Computed values

We ran rev-vdW-DF2//r2SCAN+rVV10 on the etch step (*O)2HfF2 + HF(g) → (*O)HfF3 + *OH (HF breaking the Hf-O back bond; once the site has reacted with 1 HF; Hf in place of the reacting Si atom; the site also has a dative bond to *OH) on OH-terminated SiO2(101) (α-cristobalite, single silanols, 4.9 OH nm⁻²) (supercell cross-section 1.63 nm²) (remark: r2SCAN+rVV10 missed its lab check on barriers; the saddle covers only part of the step) and found that its activation energy from the adsorbed state is 0.22 eV, its ETS (relative to separated reactants) is -0.42 eV, its reverse barrier height (from an intermediate state) is 0.25 eV and its overall activation energy (maximum energy increase from any state to any subsequent state) is 0.22 eV. We ran rev-vdW-DF2//r2SCAN+rVV10 on the etch step (*Si)2(*SiH)SiH + HBr(g) → (*Si)2SiHBr + *SiH2 (HBr breaking the Si-Si dimer bond) on Si(100)-(2×1) slab fully H-capped at the dimers, one H per dimer atom (1.18 nm^2 surface supercell) (remark: r2SCAN+rVV10 missed its lab check on barriers) and found that its activation energy from the adsorbed state is 1.05 eV, its ETS relative to the separated reactants is 0.92 eV, its activation energy of the reverse reaction is 1.84 eV and its overall energy barrier (largest energy rise from any state to any later state) is 1.05 eV. When the reaction N-H* + TiBr4 → N-TiBr3* + HBr on amorphous Si3N4 with 4.3 NH2 and 4.3 NH per nm² (1.16 nm² cell) is calculated with r2SCAN+rVV10 (remark: this method missed its lab check on barriers; includes a surface proton's move; its edge-sharing tetrahedra may be unusually reactive; one patch of a glass that a learned potential made; the saddle may be that of another motion; the slab has a lower form), the activation barrier from the adsorbed state is 1.29 eV. We ran RPBE//r2SCAN+rVV10 on the reaction SiH3CH3(g) → SiH2CH3* + H* (dissociative adsorption) at the two atoms of one dimer (bare Si and bare Si) on clean Si(001)-2x1, one Ge in the nearest non-bonded like site of the top layer (periodic surface cell, 2.36 nm²) (remark: r2SCAN+rVV10 missed its lab check on barriers) and found that its activation energy from the adsorbed state is 0.25 eV, its TS energy vs. separated reactants is 0.29 eV, its activation energy of the reverse reaction is 1.92 eV and its overall activation energy, largest rise from any state to a later one is 0.29 eV.